compound, case, functional, metastable transition level above valence band (-2/-3) [eV]
monoclinic HfO2, defect pair of an In-for-Hf substitution and a Ba-for-Hf substitution (In_{Hf}–Ba_{Hf}), PBE0, 2.46